{"formula": "single Mo adatom on W(110)-(2×1)-O with 0.5 ML of O in threefold hollow sites", "xc": "rev-vdW-DF2", "remark": "the same calculation in r2SCAN+rVV10 missed its lab check on metal adatoms; the adatom is metastable, as it's lower once it enters or rearranges the surface", "E_ads (vs. isolated atom, negative = bound) [eV]": -4.458}
{"formula": "one iridium atom incorporated on the scandium sublattice of Al3Sc at 0.2 Å below the Al/Sc-terminated (111) face", "xc": "BEEF-vdW on rescaled rev-vdW-DF2 geometries", "remark": "the same calculation in rev-vdW-DF2 missed its lab check on pure metals", "substitutional energy of Ir at the Sc site (μ_Ir and μ_Sc from the pure solids) [eV]": 0.25, "impurity segregation energy, E(this site) − E(same site type 4.9 Å deep) [eV]": -1.04}
{"formula": "heavily aluminum-doped ZnO (P63mc, 6.25% of the zinc replaced, 2.6×10²¹ dopant atoms/cm³)", "case": "periodic array of neutral dopants, at the undoped r2SCAN lattice, no spin-orbit coupling", "xc": "LAK on r2SCAN geometries", "remark": "not checked against measurements", "EF − EC (rigid-band approximation, undoped host at the same electron concentration) [eV]": 1.737, "density of states at EF with the host bands unperturbed and EF shifted to give the same electron concentration [per eV per cm³]": 3.3e+21}
{"formula": "gaseous SnH3(NMe2)", "case": "name: (dimethylamido)trihydridotin", "xc": "B2GP-PLYP-D3(BJ)//ωB97X-D3(BJ)", "remark": "not checked against measurements; the ion is at best metastable", "adiabatic electron affinity EA_ad [eV]": -0.25, "VDE of the anion [eV]": 1.16}
{"formula": "bond scission of adsorbed CHOH that gives CH* and OH* on the Si-terminated (111) surface of NiSi2", "xc": "RPBE//rev-vdW-DF2", "remark": "not checked against measurements", "ΔEr (each adsorbed species calculated separately) [eV]": -1.22}
{"formula": "alpha-quartz SiO2", "sg": "P3_221, trigonal", "case": "Sn–O complex (Sn_Si–O_i), charge +2, spin 1, about C1 symmetry, nucleus: Si with 4 O at 1.56 to 1.92 Å, 2.77 Å from the atom with the most spin", "xc": "PBEsol on HSE06 geometries", "spin-up minus spin-down electron count in the atom's Voronoi cell [electrons]": 0.024}
{"formula": "Zr4Al3", "sg": "P6/mmm, hexagonal", "case": "vacant Zr site (Vac_Zr)", "xc": "r2SCAN meta-GGA", "remark": "this method missed its lab check on diffusion in compounds; a lower path may exist; uses lower magnetic states in which it wasn't relaxed", "migration barrier in the basal plane [eV]": 2.96, "basal-plane diffusion activation energy Q, E_f + Em, stoichiometric composition at 300 °C [eV]": 5.28, "activation energy for basal migration, measured from the lowest-lying metastable configuration on the path [eV]": 1.44}
{"formula": "a-In-Zn-O (cation ratio In:Zn = 1:2)", "case": "Zn atom (bonded to 4 O; 3.80 Å from the defect) at an O vacancy (charge +2; the missing O was bonded to 2 In and 2 Zn; nearest metals In at 2.2 Å, Zn at 2.3 Å, Zn at 2.4 Å, In at 2.6 Å and Zn at 3.4 Å)", "xc": "r2SCAN meta-GGA", "remark": "such values missed their lab check; a learned potential made the glass; includes a lasting rearrangement of the glass", "⁶⁷Zn quadrupolar coupling constant C_Q [MHz]": -17.6, "EFG asymmetry parameter η": 0.30}
{"formula": "Cl atom loss from gaseous CH3Cl to form CH3", "xc": "ωB97M-V//ωB97X-D3(BJ)", "remark": "not checked against measurements", "bond dissociation energy (BDE) at 0 K [eV]": 3.59}
{"formula": "amorphous In-Ga-Zn-O (In:Ga:Zn = 2:2:1)", "case": "In atom (bonded to 5 O; to 4 O without the defect; 3.76 Å from the defect) at interstitial H (charge -1; as H on metal; nearest metals Zn at 1.6 Å, In at 2.1 Å, Ga at 2.7 Å, In at 2.8 Å and In at 3.3 Å)", "xc": "r2SCAN meta-GGA", "remark": "such values missed their lab check, which had only other elements; a learned potential made the glass; usually not the lowest form at this charge; includes a lasting rearrangement of the glass", "indium-115 quadrupolar coupling C_Q [MHz]": 189, "EFG asymmetry parameter η": 0.47}
{"formula": "Cl-transfer step from adsorbed SiCl3 to the Ir(111) surface, SiCl3* → SiCl2* + Cl*", "xc": "rev-vdW-DF2", "Cl-Si separation at the saddle point for the dissociating bond [Å]": 2.49, "modulus of the imaginary harmonic frequency of the transition structure on a rigid slab [cm⁻¹]": 81, "net atomic Bader charges summed over the adsorbate in the transition state [e]": 0.37, "zero-point vibrational energy correction to the forward reaction barrier [eV]": -0.02}
{"formula": "bare, unpassivated (-111) surface of the monoclinic polymorph of HfO2", "case": "C atom (in C2H6N; bonded to 3 H and N; C-N 1.48 Å) of the adsorbed product of the step SiMe3(NMe2) → SiMe3* + NMe2*, coverage 0.76 per nm²", "xc": "r2SCAN+rVV10", "remark": "the product may have lower forms", "min. C-H bond distance [Å]": 1.09, "longest C–H bond length [Å]": 1.12, "height along the surface normal, measured from the adsorbate-free slab's topmost heavy atom [Å]": 1.3}
{"formula": "CH3CHCH2 adsorbed on Ru(10-15)", "xc": "detailed balance with unit sticking on RPBE//rev-vdW-DF2", "remark": "the same calculation in rev-vdW-DF2 missed its lab check on binding energies", "log10 k_des (s⁻¹) at 200 °C": 7.3, "log10 k_des (s⁻¹) at 300 °C": 8.9, "log10 k_des (s⁻¹) at 400 °C": 10.0}
{"formula": "a-In-Ga-O (cation ratio In:Ga = 3:1)", "case": "H atom (neighbours Ga at 1.53 Å (which has 3 O), In at 2.27 Å (5 O); nearest O at 2.14 and 2.58 Å) at interstitial H (charge -1; as H on metal; nearest metals Ga at 1.5 Å, In at 2.3 Å, In at 2.5 Å, In at 3.3 Å and Ga at 3.4 Å)", "xc": "r2SCAN meta-GGA", "remark": "such values missed their lab check, which had only other elements; a learned potential made the glass; usually not the lowest form at this charge; includes a lasting rearrangement of the glass", "²H C_Q [MHz]": 0.085, "EFG asymmetry parameter η": 0.27}
{"formula": "Si", "sg": "Fd-3m", "case": "interstitial La at the 90° Shockley partial, Burgers vector 1/6⟨112⟩, line along ⟨110⟩, glide plane (111), core structure: glide set, with the double-period reconstruction, one defect per 15.4 Å of line", "xc": "HSE06 on r2SCAN geometries", "remark": "not checked against measurements", "ground-state charge of the core-segregated defect with EF at the middle of the band gap [e]": 1, "equilibrium charge state q in the bulk for EF = E_VBM + Eg/2 [e]": 1, "Fermi level above the bulk VBM at which the defect at the core changes between charge states +3 and +2 [eV]": 0.25, "Fermi level above the bulk VBM at which the defect at the core changes between charge states +2 and +1 [eV]": 0.45, "bulk defect level (+3/+1) above Ev [eV]": 0.13, "bulk defect level (+1/0) above Ev [eV]": 0.67}
{"formula": "gas-phase dissociative electron attachment e⁻ + RuCp(allyl) → RuCp⁻ + allyl", "xc": "B2GP-PLYP-D3(BJ)//ωB97X-D3(BJ)", "remark": "not checked against measurements; a ground state's spin is unsure", "thermochemical threshold at 0 K [eV]": 3.71}
{"formula": "bare (010) surface of NiSi (space group Pnma, b < a and b < c)", "case": "Cl atom (bonded to Sn, and to Si of the surface; one of 2 alike) of intact adsorbed SnCl4, coverage 0.89 per nm²", "xc": "r2SCAN ΔSCF on r2SCAN+rVV10 geometries", "remark": "not checked against measurements; the thin slab distorts; the surface is metastable, as it has a lower form; partly dissociated, with a bond stretched by over 18%; at best metastable, as a reacted form is lower", "ΔEB(Cl 2p3/2) relative to Sn-bonded Cl in SnCl4 gas with the surface's pre-adsorption work function added [eV]": -2.51, "Cl 2p3/2 XPS shift due to initial-state effects, relative to Sn-bound Cl in SnCl4 vapor, after adding the work function of the surface without adsorbate [eV]": 0.01, "final-state relaxation contribution to the Cl 2p3/2 chemical shift from chlorine bonded to tin in the free SnCl4 molecule, vacuum-referenced by adding the adsorbate-free surface's work function [eV]": -2.52}
{"formula": "L12 TaIr3", "sg": "Pm-3m", "case": "(001) top surface, current along [100], single crystal with fully diffuse surfaces", "xc": "r2SCAN + a Boltzmann size-effect model", "remark": "not checked against measurements; its bulk resistivity comes from a calculation that missed its lab check", "resistivity of a 5 nm wide square wire at 295 K [μΩ-cm]": 33.8, "resistivity of a 10 nm wide square wire at 295 K [μΩ-cm]": 21.3, "resistivity of a 20 nm wide square wire at 295 K [μΩ-cm]": 14.6}
{"formula": "amorphous InGaZnO4 (cooled at 3 K/ps)", "case": "O atom (bonded to 1 In and 2 Ga at 1.87 to 2.23 Å), defect-free, quenched sample 7", "xc": "r2SCAN with semicore states", "remark": "such values missed their lab check; a learned potential made the glass", "¹⁷O C_Q [MHz]": 6.29}
{"formula": "amorphous In-Ga-Zn-O (In:Ga:Zn = 1:1:2)", "case": "O atom (bonded to 1 In and 3 Zn; 2.58 Å from the defect) at an O vacancy holding one H (charge -1; as H on metal; the missing O was bonded to 2 In and 2 Zn; nearest metals Zn at 1.6 Å, In at 1.9 Å, Zn at 2.3 Å, In at 2.8 Å and Zn at 3.5 Å)", "xc": "r2SCAN meta-GGA", "remark": "such values missed their lab check; a learned potential made the glass; metals trap two of the electrons, and in HSE06 such forms are almost never as stable as charge +1; the sign means little, as η is near 1", "¹⁷O C_Q [MHz]": -1.87, "EFG asymmetry parameter η": 0.93}
{"formula": "gas-phase dissociative electron attachment e⁻ + MoO2(OMe) → MoO2⁻ + OCH3", "xc": "PBE0-D3(BJ)//ωB97X-D3(BJ)", "remark": "not checked against measurements", "thermochemical threshold at 0 K [eV]": 2.23}
{"formula": "the gas-phase dissociative ionization e⁻ + MoOCl(OEt) → MoCl(OEt) + O⁺ + 2 e⁻", "xc": "PBE0-D3(BJ)//ωB97X-D3(BJ)", "remark": "not checked against measurements", "thermochemical threshold at 0 K [eV]": 20.34}
{"formula": "TiN", "sg": "Fm-3m", "case": "free-standing 0.64 nm thick (100) film, 3 atomic layers, with 5.6 Cl atoms/nm² adsorbed in an ordered layer on the top face, 300 K, current along [011], by projection on atomic spheres", "xc": "r2SCAN meta-GGA", "fraction of the ballistic conductance carried by the adsorbed Cl atoms [%]": 0.4, "ballistic conductance projected onto layer 1 from the top (Ti + N), normalized to the total [%]": 21.6, "ballistic conductance projected onto layer 2 from the top (Ti + N), normalized to the total [%]": 40.5, "ballistic conductance projected onto layer 3 from the top (Ti + N), normalized to the total [%]": 37.5}
{"formula": "the gas-phase reaction Ga(vinyl)3 → GaH(vinyl)2 + C2H2", "xc": "transition-state theory on CCSD(T)//PBE0-D3(BJ)", "remark": "not checked against measurements", "base-10 logarithm of the high-pressure limiting rate constant (in s⁻¹) at 200 °C": -11.0, "base-10 logarithm of the high-pressure limiting rate constant (in s⁻¹) at 300 °C": -6.6, "base-10 logarithm of the high-pressure limiting rate constant (in s⁻¹) at 400 °C": -3.5}
{"formula": "wurtzite AlN with Ca on 2.08% of the cation sites and O on 2.08% of the anion sites", "case": "stress-free, one quasi-random Al47CaN47O cell", "xc": "r2SCAN+rVV10", "ε11^S (static, ⊥ c)": 7.81, "c-axis static dielectric constant, strain-clamped": 9.32}
{"formula": "zero-bias MIM junction of FE Hf0.5Zr0.5O2(111) (Pca2_1) with Co(0001) on both sides", "case": "6 cation planes thick, ordered alloy, hcp Co strained to fit the film, abrupt single-domain model, polarization counted from cubic fluorite", "xc": "RPBE on r2SCAN+rVV10 geometries", "remark": "the same calculation in r2SCAN+rVV10 missed its lab check; includes any change in the interface's bonding", "electron barrier change ΔΦn upon polarization switching (away from the electrode minus toward it) [eV]": 0.01}
{"formula": "zincblende SiC", "case": "Te-for-C substitution (Te_C), charge +2, no free-carrier scattering, 1e20 defects/cm³", "xc": "r2SCAN + T-matrix and Boltzmann transport", "remark": "this method missed its lab check on dopants that give free carriers; the defect's scattering is probably a little low", "avg. phonon-defect scattering rate (ΔIFC only, f = 2 THz) [ns⁻¹]": 0.073, "avg. phonon-defect scattering rate (ΔIFC only, f = 3 THz) [ns⁻¹]": 0.43, "avg. phonon-defect scattering rate (ΔIFC only, f = 4 THz) [ns⁻¹]": 1.7, "avg. phonon-defect scattering rate (ΔIFC only, f = 6 THz) [ns⁻¹]": 15, "avg. phonon-defect scattering rate (ΔIFC only, f = 8 THz) [ns⁻¹]": 160, "avg. phonon-defect scattering rate (ΔIFC only, f = 12 THz) [ns⁻¹]": 90}
{"formula": "the gas-phase reaction SeH2 + H2O → SeH(OH) + H2", "xc": "PBE0-D3(BJ)", "absolute wavenumber of the transition state's imaginary normal mode [cm⁻¹]": 1865, "interatomic distance between oxygen and hydrogen in the transition state, for the bond that breaks [Å]": 1.326, "interatomic distance between selenium and hydrogen in the transition state, for the bond that breaks [Å]": 2.007, "transition-state H-H bond length (bond being formed) [Å]": 0.926, "internuclear distance of the partially formed Se-O bond in the activated complex [Å]": 2.079}
{"formula": "two-atom system of uncharged F and V in free space", "case": "lowest electronic state found, spin-unrestricted", "xc": "scalar-relativistic Hartree-Fock", "remark": "unlike r2SCAN's", "difference between the numbers of majority- and minority-spin electrons at 0.2 Å": 2, "difference between the numbers of majority- and minority-spin electrons at 0.5 Å": 2, "difference between the numbers of majority- and minority-spin electrons at 0.7 Å": 4, "difference between the numbers of majority- and minority-spin electrons at 0.8 Å": 4, "difference between the numbers of majority- and minority-spin electrons at 0.9 Å": 4, "difference between the numbers of majority- and minority-spin electrons at 1 Å": 4}
{"formula": "amorphous porous organosilicate (SiCOH) with a 2:3 molar ratio of methyl groups to silicon (Si27C18O45H54 structural model)", "case": "reaction Si-O + H2 → Si-H + H-O of one molecule with one Si-O bond, at one 1.62 Å bond picked as typical, with the attacked Si bonded to 3 O and 1 C, and the leaving O to 2 Si at an angle of 139° to the bond", "xc": "PBE0-D3(BJ) on r2SCAN+rVV10 geometries", "remark": "the glass is a bond-switching model", "calculated Eg (Γ point, unreacted cell without the molecule) [eV]": 7.77, "calculated supercell band gap at Γ with the unreacted molecule nearby [eV]": 7.80, "calculated transition-state band gap at Γ [eV]": 6.24, "calculated product-state energy gap of the cell at the Gamma point [eV]": 7.61}
{"formula": "polar orthorhombic (Pca21) ZrO2 with Y on 12.5% of the cation sites, Ce on 6.25% of the cation sites and compensating vacancies on 3.12% of the O sites", "case": "stress-free, one quasi-random Zr26Y4Ce2O62 cell", "xc": "HSE06 on r2SCAN+rVV10 geometries", "remark": "not checked against measurements; the polar phase is strongly distorted", "calculated band gap (counting any defect levels) [eV]": 3.58}
{"formula": "Sc_Al at the 180° (10-10) domain wall in wurtzite AlN", "case": "the zigzag inversion boundary IDB*, at +2% biaxial strain across the polar axis, charge 0, one defect per 93 Å² of wall", "xc": "HSE06 on r2SCAN+rVV10 geometries", "remark": "not checked against measurements", "defect–domain-wall binding energy (positive = attractive) [eV]": 0.133, "absolute energy difference between the two domains [eV]": 0.000}